Relaxed structures from a DFT study of interstitial C near the interface of nitrided SiO2 on the polar faces of 4H-SiC

They can include metastable forms and reference structures, such as a clean host or a free molecule. Learned potentials proposed many of the starting structures, and made any amorphous part.

A periodic cell (C84H3N13O62Si122, charge -2), relaxed in r2SCAN:
284
Lattice="11.0972 0 0 -0.4268 11.089 0 -0.4669 -0.38 26.8402" pbc="T T T"
C 7.971 0.74 0.563
C 2.008 2.072 0.708
C 6.312 6.562 0.741
C 3.221 7.288 0.671
C 0.188 7.969 0.682
C 10.109 2.951 0.807
N 4.983 1.439 0.933
C 1.189 5.073 0.874
N 8.345 8.84 0.886
N 10.526 10.998 0.909
N 7.075 3.652 0.956
N 4.158 4.32 0.958
N 9.23 5.853 0.994
Si 5.001 7.929 1.027
N 5.392 9.717 0.966
N 2.434 10.281 0.965
Si 9.712 1.159 1.32
Si 6.66 1.954 1.344
Si 1.98 8.567 1.318
Si 10.016 9.309 1.282
Si 7.076 10.063 1.282
Si 1.561 0.345 1.373
Si 3.736 2.638 1.353
Si 0.746 3.35 1.417
Si 8.754 4.172 1.416
Si 5.812 4.861 1.38
Si 2.921 5.556 1.416
Si 7.991 7.112 1.351
Si 4.121 10.824 1.394
Si -0.183 6.274 1.459
C 9.666 1.161 3.227
C 6.692 1.895 3.243
C 4.964 7.834 3.168
C 1.975 8.529 3.228
C 10.11 9.266 3.21
C 7.121 10.068 3.208
C 1.557 0.41 3.264
C 3.69 2.631 3.261
C 0.729 3.36 3.294
C 8.815 4.118 3.292
C 5.839 4.869 3.279
C 2.864 5.598 3.293
C -0.138 6.316 3.317
C 7.964 7.089 3.262
C 4.11 10.789 3.28
Si 6.658 8.322 3.822
Si 3.707 9.033 3.844
Si 8.823 10.511 3.848
Si 6.258 0.175 3.876
Si 3.266 0.912 3.899
Si 0.282 1.635 3.884
Si 8.388 2.386 3.881
Si 5.41 3.138 3.88
Si 2.439 3.869 3.904
Si 10.529 4.591 3.91
Si 7.535 5.367 3.895
Si 4.575 6.131 3.859
Si 1.577 6.819 3.894
Si 9.664 7.564 3.89
Si 0.707 9.762 3.866
C 6.264 0.167 5.786
C 3.272 0.907 5.799
C 0.286 1.635 5.784
C 8.399 2.378 5.784
C 5.417 3.122 5.784
C 2.433 3.863 5.798
C 10.536 4.595 5.8
C 7.545 5.352 5.793
C 4.568 6.092 5.78
C 1.575 6.819 5.796
C 9.678 7.564 5.79
C 6.684 8.308 5.763
C 3.695 9.036 5.776
C 0.715 9.764 5.775
C 8.829 10.506 5.762
Si 1.568 0.397 6.393
Si 9.676 1.136 6.386
Si 6.691 1.888 6.404
Si 3.715 2.631 6.403
Si 0.724 3.364 6.399
Si 8.818 4.113 6.393
Si 5.838 4.855 6.399
Si 2.869 5.594 6.398
Si -0.139 6.332 6.398
Si 7.965 7.078 6.398
Si 4.983 7.812 6.396
Si 1.998 8.541 6.41
Si 10.108 9.281 6.402
Si 7.116 10.02 6.391
Si 4.126 10.756 6.402
C 1.573 0.388 8.283
C 9.679 1.129 8.275
C 6.696 1.888 8.306
C 3.723 2.63 8.293
C 0.726 3.361 8.291
C 8.817 4.113 8.278
C 5.838 4.847 8.305
C 2.869 5.588 8.292
C -0.142 6.331 8.287
C 7.972 7.068 8.309
C 4.983 7.801 8.306
C 1.995 8.534 8.322
C 10.11 9.283 8.308
C 7.117 10.017 8.3
C 4.129 10.752 8.312
Si -0.128 -0.084 8.929
Si 7.976 0.651 8.924
Si 4.988 1.39 8.93
Si 2.025 2.103 8.882
Si 10.083 2.862 8.861
Si 7.121 3.618 8.925
Si 4.136 4.354 8.939
Si 1.156 5.119 8.884
Si 9.258 5.829 8.924
Si 6.263 6.571 8.934
Si 3.281 7.303 8.947
Si 0.283 8.044 8.944
Si 8.403 8.794 8.932
Si 5.411 9.517 8.935
Si 2.421 10.257 8.946
C 10.079 2.856 10.718
C -0.117 -0.079 10.842
C 7.981 0.652 10.83
C 4.986 1.386 10.834
C 2.037 2.088 10.75
C 7.131 3.617 10.83
C 1.159 5.126 10.755
C 9.265 5.82 10.838
C 6.27 6.565 10.842
C 8.409 8.797 10.836
C 5.408 9.502 10.845
C 4.141 4.35 10.858
C 3.274 7.29 10.865
C 0.274 8.036 10.863
C 2.416 10.248 10.867
Si 0.726 3.354 11.152
Si 9.702 1.162 11.434
Si 6.694 1.891 11.436
Si 8.859 4.082 11.437
Si 7.985 7.066 11.439
Si 7.115 10.016 11.45
Si 1.582 0.412 11.497
Si 3.698 2.62 11.457
Si 5.86 4.842 11.477
Si 2.84 5.561 11.49
Si -0.126 6.295 11.49
Si 4.981 7.769 11.491
Si 1.979 8.513 11.489
Si 10.113 9.297 11.476
Si 4.135 10.743 11.456
C 0.731 3.343 12.88
C 9.722 1.184 13.339
C 6.682 1.896 13.31
C 7.998 7.072 13.312
C 7.111 10.021 13.341
C 4.135 10.724 13.35
C 3.686 2.625 13.37
C 8.898 4.061 13.364
C 5.905 4.845 13.4
C 2.824 5.517 13.438
C 4.967 7.735 13.422
C 1.965 8.498 13.381
C 10.113 9.323 13.394
C 1.587 0.429 13.496
C -0.131 6.267 13.455
Si 6.256 0.169 13.94
Si 0.356 1.851 13.902
Si 8.403 2.368 13.933
Si 2.211 3.749 13.894
Si -0.377 4.396 13.906
Si 7.665 5.344 13.935
Si 3.682 8.996 13.933
Si 8.806 10.563 13.945
Si 3.33 0.899 13.996
Si 5.422 3.137 13.987
Si 9.676 7.597 13.974
Si 6.697 8.278 13.976
Si 4.552 5.973 14.065
Si 1.565 6.744 14.097
Si 0.718 9.756 14.081
C 0.733 3.31 15.202
O 7.974 5.463 15.55
H 6.711 8.276 15.457
O 3.634 0.972 15.62
O 8.386 2.187 15.577
O 3.491 8.957 15.559
O 8.562 10.736 15.585
N 6.306 0.405 15.687
N 5.382 3.1 15.749
O 4.561 5.679 15.709
N 9.514 7.79 15.692
N 0.743 9.44 15.833
N 1.639 6.805 15.88
Si 7.927 0.744 16.202
Si 5.057 1.457 16.278
H 0.719 3.285 16.291
Si 2.141 8.447 16.307
Si 9.005 6.329 16.452
Si 5.018 4.485 16.739
O 10.377 5.455 16.732
Si -0.609 8.789 16.728
Si 0.633 6.265 17.219
O 6.138 5.14 17.724
O 0.042 7.693 17.745
O 7.939 0.824 17.782
O 3.908 3.905 17.815
O 8.23 6.768 17.77
O 2.608 8.425 17.83
O 4.886 1.48 17.885
O 9.799 9.707 17.87
O 1.199 5.663 18.637
Si 6.899 6.306 18.554
Si 3.99 2.557 18.733
O 5.961 7.621 18.711
O 0.268 0.659 18.921
O 2.507 1.973 18.99
Si 7.634 0.344 19.29
O 6.037 10.302 19.312
Si 10.026 10.45 19.294
Si 2.476 8.845 19.374
O 2.076 10.412 19.371
Si 1.729 0.725 19.63
Si 5.55 8.8 19.754
O 8.566 10.781 19.832
O 7.492 5.736 19.933
O 3.958 8.763 19.997
O 7.44 1.705 20.128
Si 0.737 6.343 20.097
O 1.433 7.836 20.095
O 4.692 2.747 20.15
O 10.2 6.112 20.153
O -0.352 9.795 20.626
Si 8.839 5.474 20.813
O 8.914 3.843 20.985
O 6.255 8.401 21.132
O 1.473 0.817 21.235
Si 7.893 2.639 21.392
O 1.298 5.695 21.467
Si 5.09 2.515 21.699
O 6.499 3.292 21.907
Si 0.265 10.629 21.917
O 5.457 0.981 22.104
O 8.61 6.204 22.215
O 7.705 10.204 22.266
O 8.593 1.694 22.509
O 3.814 2.949 22.564
Si 6.592 9.07 22.553
O 10.564 0.024 22.83
O 1.31 9.851 22.87
Si 8.991 0.217 23.062
Si 1.391 5.895 23.099
O 5.303 9.754 23.227
Si 5.286 0.184 23.512
O 7.108 7.936 23.52
Si 7.741 6.464 23.555
O 2.095 7.213 23.625
O 2.108 4.565 23.653
O 6.658 5.284 23.686
O -0.103 5.941 23.723
O 3.726 0.234 23.829
O 4.361 6.568 23.892
Si 3.258 3.509 23.986
Si 2.157 10.248 24.225
O 8.64 -0.045 24.634
Si 5.349 5.505 24.64
O 6.16 0.812 24.741
O 4.575 4.059 24.725
O 8.709 6.548 24.819
Si 3.284 7.427 24.833
O 2.535 2.429 24.946
O 2.952 9.056 24.944
Si 10.171 5.999 25.105
O 1.574 0 25.192
O -0.107 2.027 25.217
O 8.257 2.336 25.336
Si 7.593 0.838 25.528
O 9.977 4.414 25.48
Si 1.394 1.549 25.668
Si 9.723 2.861 25.826
C 5.689 6.406 26.117
O 2.485 6.662 26.097
O -0.274 7.117 26.124
O 4.769 7.584 26.052
H 0.788 4.701 26.625

A periodic cell (C84H3N13O62Si122, charge -1, net moment 1 μB), relaxed in r2SCAN:
284
Lattice="11.0972 0 0 -0.4268 11.089 0 -0.4669 -0.38 26.8402" pbc="T T T"
C 7.993 0.72 0.57
C 3.289 7.304 0.648
C 2.023 2.069 0.713
C 0.207 7.954 0.665
C 10.13 2.934 0.82
C 6.365 6.482 0.781
N 4.998 1.435 0.942
C 1.221 5.068 0.865
N 8.355 8.809 0.9
N 10.541 10.983 0.91
N 7.108 3.611 0.969
N 4.191 4.31 0.966
N 9.263 5.834 1.008
N 5.406 9.741 1.012
N 2.452 10.282 0.958
Si 5.069 7.945 1.082
Si 9.729 1.145 1.33
Si 2.009 8.567 1.3
Si 10.033 9.295 1.286
Si 7.097 10.059 1.297
Si 1.576 0.338 1.376
Si 6.681 1.924 1.36
Si 3.753 2.629 1.363
Si 0.767 3.346 1.424
Si 8.781 4.149 1.433
Si 5.856 4.799 1.406
Si 2.954 5.554 1.405
Si 8.031 7.078 1.384
Si 4.132 10.831 1.416
Si -0.151 6.263 1.461
C 9.684 1.151 3.232
C 4.987 7.829 3.171
C 1.994 8.519 3.213
C 10.127 9.255 3.21
C 7.142 10.059 3.22
C 1.572 0.404 3.265
C 6.708 1.88 3.254
C 3.703 2.624 3.266
C 0.747 3.356 3.296
C 8.832 4.106 3.303
C 5.856 4.854 3.288
C 2.885 5.596 3.283
C -0.117 6.308 3.316
C 7.98 7.076 3.273
C 4.12 10.786 3.295
Si 6.681 8.317 3.841
Si 3.719 9.029 3.849
Si 6.272 0.164 3.89
Si 3.275 0.907 3.912
Si 0.298 1.629 3.89
Si 8.405 2.373 3.893
Si 5.422 3.123 3.893
Si 2.455 3.866 3.907
Si 10.548 4.583 3.917
Si 7.552 5.353 3.91
Si 4.592 6.121 3.869
Si 1.596 6.814 3.895
Si 9.685 7.556 3.896
Si 0.725 9.754 3.865
Si 8.842 10.503 3.859
C 6.275 0.16 5.794
C 3.282 0.903 5.805
C 0.298 1.63 5.786
C 8.411 2.371 5.79
C 5.429 3.116 5.789
C 2.446 3.861 5.798
C 10.548 4.59 5.803
C 7.556 5.344 5.8
C 4.581 6.088 5.781
C 1.588 6.814 5.794
C 9.688 7.556 5.792
C 6.696 8.302 5.77
C 3.707 9.029 5.776
C 0.728 9.756 5.773
C 8.842 10.499 5.768
Si 1.578 0.391 6.399
Si 9.689 1.13 6.395
Si 6.704 1.882 6.414
Si 3.725 2.627 6.41
Si 0.736 3.358 6.404
Si 8.831 4.105 6.401
Si 5.848 4.849 6.409
Si 2.88 5.59 6.403
Si -0.127 6.326 6.402
Si 7.976 7.071 6.408
Si 4.993 7.807 6.404
Si 2.01 8.535 6.414
Si 10.12 9.275 6.408
Si 7.128 10.015 6.401
Si 4.136 10.75 6.409
C 1.581 0.382 8.285
C 9.689 1.123 8.279
C 6.705 1.882 8.31
C 3.732 2.624 8.294
C 0.736 3.356 8.292
C 8.827 4.107 8.28
C 5.847 4.841 8.308
C 2.878 5.583 8.292
C -0.132 6.326 8.287
C 7.982 7.062 8.311
C 4.992 7.796 8.308
C 2.005 8.529 8.322
C 10.12 9.276 8.309
C 7.127 10.012 8.304
C 4.138 10.746 8.314
Si -0.118 -0.09 8.934
Si 7.985 0.646 8.931
Si 4.996 1.385 8.936
Si 2.033 2.097 8.886
Si 10.093 2.856 8.867
Si 7.13 3.612 8.932
Si 4.144 4.348 8.943
Si 1.165 5.114 8.887
Si 9.268 5.823 8.929
Si 6.272 6.566 8.938
Si 0.293 8.038 8.949
Si 8.412 8.788 8.937
Si 5.42 9.512 8.941
Si 3.289 7.298 8.951
Si 2.429 10.252 8.952
C 10.086 2.85 10.72
C -0.111 -0.084 10.845
C 7.988 0.647 10.834
C 4.992 1.381 10.836
C 2.043 2.083 10.752
C 7.138 3.612 10.832
C 1.165 5.121 10.754
C 9.272 5.815 10.838
C 6.275 6.56 10.842
C 8.416 8.792 10.836
C 5.414 9.498 10.848
C 4.147 4.344 10.858
C 3.28 7.286 10.866
C 0.28 8.031 10.864
C 2.422 10.243 10.869
Si 0.732 3.349 11.155
Si 9.708 1.157 11.439
Si 6.7 1.886 11.441
Si 8.865 4.077 11.441
Si 7.99 7.061 11.44
Si 1.588 0.407 11.502
Si 3.704 2.615 11.46
Si 5.865 4.837 11.478
Si 2.845 5.555 11.49
Si -0.121 6.29 11.49
Si 4.986 7.765 11.494
Si 1.984 8.509 11.491
Si 10.119 9.292 11.479
Si 7.121 10.012 11.454
Si 4.14 10.739 11.461
C 0.734 3.34 12.882
C 9.726 1.181 13.343
C 6.686 1.893 13.313
C 7.998 7.068 13.309
C 7.113 10.018 13.344
C 3.688 2.621 13.372
C 8.9 4.059 13.367
C 5.904 4.841 13.397
C 2.825 5.514 13.432
C 4.968 7.733 13.423
C 1.967 8.496 13.38
C 10.114 9.32 13.394
C 4.138 10.72 13.354
C 1.59 0.426 13.498
C -0.129 6.263 13.451
Si 6.258 0.166 13.943
Si 0.359 1.849 13.905
Si 8.406 2.365 13.937
Si 2.214 3.746 13.894
Si -0.374 4.393 13.909
Si 7.661 5.341 13.931
Si 3.684 8.993 13.937
Si 8.807 10.561 13.95
Si 3.333 0.896 14.002
Si 5.424 3.135 13.988
Si 9.676 7.593 13.969
Si 6.699 8.274 13.977
Si 4.551 5.971 14.061
Si 1.567 6.742 14.089
Si 0.718 9.753 14.081
C 0.737 3.31 15.203
O 7.949 5.463 15.548
H 6.712 8.271 15.459
O 3.636 0.97 15.626
O 8.387 2.188 15.58
O 3.486 8.952 15.564
O 8.562 10.737 15.589
N 6.306 0.404 15.689
N 5.381 3.1 15.75
O 4.548 5.677 15.703
N 9.503 7.786 15.684
N 0.736 9.435 15.834
N 1.634 6.801 15.87
Si 7.926 0.746 16.204
Si 5.06 1.457 16.281
H 0.723 3.284 16.293
Si 2.135 8.443 16.306
Si 8.985 6.328 16.444
Si 5.007 4.486 16.733
O 10.357 5.45 16.707
Si -0.621 8.781 16.718
Si 0.615 6.256 17.188
O 6.118 5.154 17.718
O 0.033 7.683 17.735
O 7.922 0.832 17.786
O 3.902 3.906 17.816
O 8.218 6.767 17.767
O 2.595 8.417 17.833
O 4.897 1.486 17.892
O 9.766 9.685 17.86
Si 6.875 6.323 18.539
O 1.167 5.642 18.607
Si 3.986 2.558 18.73
O 5.951 7.646 18.707
O 0.265 0.641 18.869
O 2.505 1.963 18.965
Si 7.62 0.357 19.294
O 6.023 10.315 19.338
Si 10.008 10.45 19.263
Si 2.462 8.832 19.377
O 2.062 10.4 19.389
Si 1.716 0.721 19.597
Si 5.534 8.81 19.761
O 8.563 10.806 19.825
O 7.442 5.754 19.932
Si 0.685 6.337 20.04
O 3.942 8.756 20.008
O 7.424 1.717 20.138
O 10.144 6.154 20.103
O 1.426 7.805 20.098
O 4.661 2.753 20.166
O -0.369 9.795 20.599
Si 8.803 5.499 20.779
O 8.899 3.873 20.965
O 6.23 8.404 21.15
O 1.427 0.848 21.198
Si 7.887 2.666 21.384
O 1.187 5.616 21.406
Si 5.089 2.537 21.705
O 6.495 3.321 21.913
Si 0.23 10.655 21.875
O 5.448 1.008 22.127
O 8.587 6.227 22.193
O 7.638 10.287 22.232
O 8.597 1.748 22.518
Si 6.572 9.119 22.545
O 3.837 2.989 22.603
O 10.534 0.028 22.804
O 1.293 9.899 22.83
Si 8.968 0.255 23.044
Si 1.233 5.811 23.018
O 5.274 9.767 23.239
Si 5.279 0.203 23.528
Si 7.72 6.524 23.51
O 1.906 7.178 23.503
O 7.17 8.029 23.528
O 2.031 4.556 23.619
O 6.527 5.446 23.62
O -0.225 5.874 23.697
O 3.719 0.26 23.857
O 4.291 6.759 23.928
Si 3.214 3.544 23.987
Si 2.109 10.309 24.186
O 8.63 -0.04 24.615
Si 5.255 5.631 24.605
O 4.463 4.223 24.747
Si 3.014 7.453 24.669
O 6.152 0.816 24.765
O 8.618 6.489 24.834
O 2.833 9.05 24.881
O 2.536 2.461 24.967
Si 10.1 5.97 25.113
O 1.544 0.031 25.178
O -0.105 2.047 25.217
O 8.251 2.326 25.357
Si 7.594 0.824 25.537
O 9.949 4.402 25.519
Si 1.39 1.573 25.68
Si 9.715 2.845 25.845
O 2.597 6.678 26.056
O -0.287 7.092 26.094
C 5.657 6.403 26.186
O 5.055 7.636 26.193
H 0.798 4.691 26.615

A periodic cell (C84H3N13O62Si122), relaxed in r2SCAN:
284
Lattice="11.0972 0 0 -0.4268 11.089 0 -0.4669 -0.38 26.8402" pbc="T T T"
C 7.975 0.692 0.558
C 2.017 2.063 0.711
C 3.324 7.307 0.697
C 0.212 7.938 0.666
C 10.114 2.922 0.823
C 6.311 6.591 0.773
N 4.996 1.39 0.929
C 1.204 5.06 0.863
N 8.393 8.804 0.941
N 5.387 9.583 0.936
N 2.444 10.26 0.946
N 10.542 10.974 0.909
N 7.088 3.625 0.958
N 4.18 4.298 0.959
N 9.227 5.839 1.022
Si 9.718 1.127 1.329
Si 1.997 8.556 1.308
Si 10.055 9.292 1.303
Si 7.098 10.009 1.273
Si 1.572 0.332 1.37
Si 6.673 1.912 1.35
Si 3.748 2.601 1.359
Si 0.754 3.332 1.428
Si 8.768 4.141 1.44
Si 5.833 4.809 1.386
Si 2.935 5.528 1.417
Si 8.039 7.106 1.424
Si 5.014 7.894 1.393
Si 4.128 10.774 1.386
Si -0.168 6.255 1.466
C 9.677 1.135 3.228
C 6.705 1.87 3.242
C 1.993 8.502 3.219
C 10.134 9.244 3.22
C 7.125 10.038 3.206
C 1.575 0.389 3.258
C 3.705 2.608 3.257
C 0.74 3.341 3.295
C 8.824 4.096 3.304
C 5.85 4.854 3.272
C 2.877 5.578 3.289
C -0.124 6.295 3.317
C 7.973 7.069 3.294
C 4.982 7.8 3.266
C 4.129 10.753 3.27
Si 6.271 0.153 3.888
Si 3.28 0.888 3.902
Si 0.294 1.612 3.892
Si 8.402 2.36 3.895
Si 5.422 3.111 3.887
Si 2.447 3.842 3.912
Si 10.541 4.569 3.925
Si 7.548 5.339 3.922
Si 4.576 6.074 3.914
Si 1.587 6.796 3.907
Si 9.689 7.546 3.912
Si 6.699 8.313 3.891
Si 3.696 9.028 3.89
Si 0.724 9.745 3.877
Si 8.836 10.49 3.858
C 6.271 0.148 5.789
C 3.284 0.887 5.795
C 0.296 1.615 5.783
C 8.407 2.358 5.788
C 5.428 3.107 5.782
C 2.442 3.845 5.797
C 10.544 4.577 5.804
C 7.55 5.332 5.805
C 4.575 6.069 5.8
C 1.584 6.8 5.8
C 9.685 7.543 5.798
C 6.693 8.292 5.791
C 3.701 9.017 5.791
C 0.726 9.744 5.777
C 8.834 10.485 5.764
Si 1.577 0.379 6.403
Si 9.686 1.117 6.398
Si 6.701 1.871 6.417
Si 3.723 2.613 6.412
Si 0.731 3.343 6.41
Si 8.828 4.092 6.409
Si 5.847 4.832 6.425
Si 2.87 5.572 6.419
Si -0.131 6.311 6.414
Si 7.976 7.056 6.426
Si 4.988 7.793 6.425
Si 2.002 8.521 6.431
Si 10.116 9.264 6.416
Si 7.126 10.009 6.416
Si 4.135 10.742 6.421
C 1.58 0.372 8.284
C 9.686 1.111 8.278
C 6.702 1.871 8.308
C 3.73 2.612 8.292
C 0.732 3.344 8.292
C 8.824 4.096 8.282
C 5.844 4.829 8.314
C 2.873 5.57 8.298
C -0.136 6.315 8.291
C 7.978 7.051 8.318
C 4.988 7.784 8.316
C 2.001 8.517 8.328
C 10.116 9.266 8.31
C 7.123 10.003 8.309
C 4.135 10.736 8.317
Si -0.121 -0.099 8.939
Si 7.982 0.637 8.939
Si 4.993 1.375 8.943
Si 2.031 2.086 8.891
Si 10.09 2.845 8.871
Si 7.128 3.6 8.94
Si 1.16 5.101 8.896
Si 9.265 5.811 8.938
Si 6.268 6.553 8.949
Si 8.409 8.779 8.945
Si 4.14 4.335 8.951
Si 3.284 7.286 8.962
Si 0.288 8.028 8.958
Si 5.416 9.502 8.952
Si 2.425 10.242 8.959
C 10.083 2.841 10.721
C -0.113 -0.092 10.845
C 7.985 0.639 10.836
C 4.989 1.372 10.838
C 2.041 2.074 10.753
C 7.135 3.603 10.835
C 1.161 5.111 10.757
C 9.268 5.806 10.84
C 6.271 6.55 10.845
C 8.412 8.784 10.839
C 4.143 4.334 10.86
C 3.276 7.276 10.869
C 0.276 8.022 10.867
C 5.411 9.489 10.852
C 2.42 10.234 10.871
Si 0.729 3.339 11.16
Si 9.706 1.149 11.444
Si 6.697 1.878 11.447
Si 8.862 4.069 11.446
Si 7.987 7.052 11.445
Si 1.585 0.399 11.508
Si 3.701 2.606 11.467
Si 5.861 4.827 11.485
Si 2.841 5.545 11.496
Si -0.125 6.281 11.496
Si 4.983 7.756 11.501
Si 1.981 8.501 11.495
Si 10.115 9.285 11.484
Si 7.117 10.004 11.461
Si 4.137 10.731 11.468
C 0.73 3.332 12.885
C 9.722 1.174 13.344
C 6.681 1.886 13.316
C 7.995 7.061 13.31
C 7.109 10.011 13.348
C 3.685 2.614 13.376
C 8.898 4.053 13.367
C 5.9 4.834 13.4
C 2.822 5.506 13.434
C 4.965 7.726 13.424
C 1.965 8.489 13.38
C 10.11 9.315 13.395
C 4.135 10.714 13.358
C 1.588 0.419 13.499
C -0.132 6.256 13.451
Si 0.355 1.842 13.909
Si 8.403 2.361 13.936
Si 2.21 3.739 13.899
Si -0.377 4.386 13.912
Si 7.658 5.334 13.934
Si 3.681 8.987 13.939
Si 6.254 0.161 13.951
Si 3.33 0.889 14.009
Si 5.419 3.129 13.995
Si 9.673 7.586 13.968
Si 6.696 8.267 13.981
Si 8.803 10.556 13.955
Si 4.548 5.965 14.064
Si 1.564 6.735 14.089
Si 0.715 9.746 14.081
C 0.733 3.303 15.207
O 7.943 5.456 15.549
H 6.708 8.262 15.462
O 3.633 0.966 15.634
O 8.385 2.192 15.576
O 3.485 8.946 15.564
O 8.555 10.739 15.592
N 6.302 0.405 15.695
O 4.545 5.676 15.705
N 9.5 7.779 15.68
N 5.374 3.099 15.756
N 0.734 9.43 15.83
N 1.631 6.796 15.867
Si 7.923 0.753 16.205
Si 5.055 1.457 16.292
H 0.718 3.277 16.296
Si 2.131 8.438 16.303
Si 8.98 6.323 16.443
Si 5.004 4.488 16.738
O 10.352 5.445 16.705
Si -0.623 8.775 16.71
Si 0.61 6.252 17.18
O 6.115 5.16 17.721
O 0.03 7.679 17.732
O 7.92 0.864 17.784
O 3.904 3.915 17.828
O 8.214 6.77 17.764
O 2.587 8.418 17.831
O 9.76 9.683 17.842
O 4.894 1.495 17.904
Si 6.861 6.343 18.529
O 1.165 5.643 18.602
Si 3.985 2.567 18.741
O 5.934 7.666 18.682
O 0.259 0.647 18.85
O 2.501 1.975 18.97
Si 9.999 10.456 19.238
Si 7.612 0.368 19.283
O 6.006 10.336 19.306
Si 2.453 8.842 19.369
O 2.051 10.408 19.385
Si 1.705 0.731 19.583
Si 5.518 8.832 19.73
O 8.555 10.807 19.8
O 7.419 5.805 19.942
Si 0.67 6.353 20.018
O 3.932 8.77 20.004
O 10.129 6.187 20.074
O 1.423 7.812 20.099
O 7.41 1.712 20.152
O 4.646 2.766 20.189
O -0.382 9.796 20.577
Si 8.799 5.506 20.738
O 8.901 3.877 20.864
O 6.225 8.449 21.122
O 1.406 0.857 21.185
Si 7.903 2.692 21.356
O 1.148 5.622 21.393
Si 5.114 2.553 21.715
Si 0.205 10.662 21.846
O 6.518 3.343 21.917
O 5.451 1.017 22.136
O 8.615 6.14 22.2
O 7.555 10.45 22.16
O 8.652 1.835 22.517
Si 6.604 9.193 22.487
O 3.902 3.019 22.664
O 10.51 0.022 22.783
O 1.267 9.91 22.814
Si 8.956 0.318 23.01
Si 1.177 5.781 22.999
O 5.302 9.758 23.262
O 7.408 8.156 23.374
Si 5.281 0.196 23.523
Si 7.752 6.6 23.463
O 1.819 7.156 23.526
O 2.008 4.546 23.589
O 6.459 5.638 23.591
O -0.264 5.821 23.705
O 3.717 0.246 23.849
Si 3.217 3.587 24.002
O 4.268 6.953 23.98
Si 2.064 10.349 24.162
O 8.617 -0.019 24.577
Si 5.2 5.769 24.584
Si 2.906 7.505 24.654
O 6.128 0.82 24.776
O 4.397 4.385 24.774
O 8.593 6.501 24.83
O 2.716 9.077 24.915
O 2.566 2.504 25.003
Si 10.066 5.966 25.114
O 1.515 0.085 25.151
O -0.099 2.106 25.214
O 8.233 2.324 25.368
Si 7.582 0.817 25.519
O 9.893 4.417 25.565
Si 1.389 1.615 25.675
Si 9.694 2.85 25.849
O 6.181 7.69 25.814
O 2.839 6.717 26.092
O -0.265 7.072 26.089
C 5.831 6.559 26.157
H 0.778 4.677 26.612
